Q: What does DFT-r2SCAN give for Y6Ag5Bi [Immm]?
A: The 4d-projected local density of states at the Fermi level per eV per yttrium atom is 1.02, the 4d-projected local density of states at the Fermi level per eV per silver atom is 0.066, the 6s-projected local density of states at the Fermi level per eV per bismuth atom is 0.014 and the 6p-projected local density of states at the Fermi level per eV per bismuth atom is 0.23.

Task: estimate the DFT-r2SCAN result for In4B6O15 [R3].
Answer: bulk modulus B0 73 GPa

Task: estimate the DFT-r2SCAN result for Ba3Ga2 [C2/c].
Answer: 5d-projected local density of states at the Fermi level per eV per barium atom 0.46, 4s-projected local density of states at the Fermi level per eV per gallium atom 0.008 and 4p-projected local density of states at the Fermi level per eV per gallium atom 0.47

Q: What does DFT-r2SCAN give for B20 RuGe?
A: The Ru 4d electron count per atom (filled states) is 7.4, the occupied Ru 4d band centre relative to the VBM is -2.81 eV, the Ge 4s electron count per atom (filled states) is 1.3, the occupied Ge 4s band centre relative to the VBM is -9.49 eV, the Ge 4p electron count per atom (filled states) is 2.6 and the occupied Ge 4p band centre relative to the VBM is -4.41 eV.

Task: estimate the DFT-r2SCAN result for ScZr4N [C2/c].
Answer: G-modulus 53.9 GPa, elastic modulus 138 GPa, transverse contraction ratio 0.28, ρ 5.77 g/cm^3, B 103 GPa and universal anisotropy index A^U 0.35

Task: estimate the r²SCAN shifted to the HSE06 gap result for ZrPtGe [F-43m].
Answer: direct contribution to the absorption coefficient at 589 nm 0.00 per μm and ideal solar cell efficiency for a 0.5 μm thick absorber with direct absorption only 7.5 %

Q: What does r²SCAN+rVV10 give for Cd3SnBr8 [R-3m]?
A: The electric field gradient Vzz at Cd is -1.63 ×10²¹ V/m², the asymmetry parameter of the electric field gradient at Cd is 0.91, the electric field gradient Vzz at Sn is 2.14 ×10²¹ V/m² and the asymmetry parameter of the electric field gradient at Sn is 0.00.

Q: What does DFT-r2SCAN give for ScMnRhPt [F-43m]?
A: The reflectance trough wavelength is 400 nm and the reflectance at the local minimum of the reflection spectrum is 37 %.

Task: estimate the DFT-r2SCAN result for In [Cmce].
Answer: reflectance at a wavelength of 450 nm 74 %, reflectance at a wavelength of 550 nm 77 %, reflectance at a wavelength of 633 nm 72 % and reflectance at a wavelength of 650 nm 69 %

Q: What does DFT-r2SCAN give for Mg6RhAg2 [P-3m1]?
A: The bulk modulus B0 is 63 GPa.

Q: What does r²SCAN+rVV10 give for BaAsN [C2/m]?
A: The resistivity × MFP, worst axis is 52.5 ×10⁻¹⁶ Ω m².

Task: estimate the DFT-r2SCAN result for Ni3Ir [Pnma].
Answer: net magnetic moment μ 0.67 μB/atom

Q: What does r²SCAN+rVV10 shifted to the HSE06 gap give for C16H10N2OS [P-1]?
A: The computed absorption onset energy minus bandgap is 0.04 eV, the absorption threshold for vertical transitions at α = 10 μm⁻¹ is 2.63 eV, the direct contribution to the absorption coefficient at 589 nm is 0.00 per μm and the ideal solar cell efficiency for a 0.5 μm thick absorber with direct absorption only is 10.1 %.

Measurements on Mg2SiO4 (forsterite, Pnma) find a band gap of 8.7 eV (300 K, normal-incidence specular reflectance).
Task: estimate the GW (G0W0 from r²SCAN) result for Mg2SiO4 [Cmc2_1].
Answer: computed band gap 8.33 eV

Task: estimate the r²SCAN+U result for VS3O9 [Cc].
Answer: electric field gradient Vzz at V 2.46 ×10²¹ V/m², asymmetry parameter of the electric field gradient at V 0.62, unsigned quadrupole coupling constant (QCC) of V 3.10 MHz and maximum vanadium nuclear quadrupole resonance (NQR) frequency 0.637 MHz

Task: estimate the DFT-r2SCAN result for Ba5Mg4Ag [P4/mmm].
Answer: imaginary part of the interband dielectric function at 0.5 eV 40, imaginary part of the interband dielectric function at 0.75 eV 30, imaginary part of the interband dielectric function at 1 eV 17, imaginary part of the interband dielectric function at 1.25 eV 9.0, imaginary part of the interband dielectric function at 1.5 eV 7.2 and imaginary part of the interband dielectric function at 2 eV 12

Q: What does r²SCAN+U give for AgCuAlF6 [C2/c]?
A: The electric field gradient Vzz at Al is -0.55 ×10²¹ V/m², the asymmetry parameter of the electric field gradient at Al is 0.56, the unsigned quadrupole coupling constant (QCC) of Al is 1.96 MHz and the maximum aluminum nuclear quadrupole resonance (NQR) frequency is 0.559 MHz.

Task: estimate the DFT-HSE06 result for Mn3Sb(PO4)4 [Cm].
Answer: magnitude of the largest Mn magnetic moment within atomic spheres 4.03 Bohr magnetons

Q: What does DFT-r2SCAN give for La2PdSi3 [Imm2]?
A: The Drude plasma frequency is 3.03 eV, the rms electron group velocity at EF is 4.46 ×10⁵ m/s, the product of resistivity and mean free path is 26.3 ×10⁻¹⁶ Ω m², the plasma frequency along the direction where it is lowest is 2.83 eV, the ħω_p (max) is 3.19 eV and the ρλ along the most favorable axis is 24.4 ×10⁻¹⁶ Ω m².

Q: What does r²SCAN+U give for Na2CeNpBr8 [P-1]?
A: The volume is 34.8 Å3/atom.

Task: estimate the DFT-r2SCAN result for Sc2PtSn [P4/mmm].
Answer: Sn 5p electron count per atom (filled states) 3.1 and centre of gravity of the occupied Sn 5p states with respect to the Fermi energy -3.15 eV

Q: What does DFT-r2SCAN give for Hf2AsPS2 [Imm2]?
A: The unsigned quadrupole coupling constant (QCC) of As is 143 MHz, the maximum arsenic nuclear quadrupole resonance (NQR) frequency is 75.6 MHz, the electric field gradient Vzz at P is 8.72 ×10²¹ V/m², the asymmetry parameter of the electric field gradient at P is 0.34, the electric field gradient Vzz at S is -1.84 ×10²¹ V/m² and the asymmetry parameter of the electric field gradient at S is 0.52.

Task: estimate the DFT-r2SCAN result for Fe2Sb [P4/nmm].
Answer: average partial charge on iron by Bader partitioning 0.16 e and average partial charge on antimony by Bader partitioning -0.32 e

Q: What does r²SCAN+rVV10 give for CsIn5Te8 [C2/m]?
A: The enthalpy of formation is -0.54 eV atom⁻¹.